{"compound": "Be₂SnSiP₄", "space_group": "I4̄", "system": "(001) facet, outermost layer a half-occupied layer of BeSn, subsurface 2 P, from the bulk band edges", "method": "r2SCAN meta-GGA", "electron affinity [eV]": 3.85}